B2 Co2 Nb1 [Cmc2_1], (010) face, 9.5 Å thin film | PBEsol | vacuum work function: 4.55 eV
Ni3 V1 [Pmmn], (100) face, 8.1 Å thin film | LDA | vacuum work function: 5.26 eV
alpha-Sr2VO4 [I4/mmm], (100) surface, 5.7 Å film | HSE06 | vacuum work function: 2.97 eV
Os2 U1 [P6_3/mmc], (10-10) face, 9.3 Å thin film | BEEF-vdW | vacuum work function: 4.11 eV
Au2 Cu3 [I4/mmm], (110) face, 8.6 Å thin film | AM05 | vacuum work function: 4.96 eV
Nb2 Se3 [P3m1], freestanding sheet, 1L | r2SCAN+D3(BJ) (remark: doubtful) | vacuum work function: 5.28 eV
As2 Nb3 P2 Ta1 [Cm], (010) face, 6.8 Å thin film | r2SCAN | vacuum work function: 4.78 eV
Pd8AuIn2 [Immm], (001) surface, 12.0 Å film | MGGAC | vacuum work function: 4.79 eV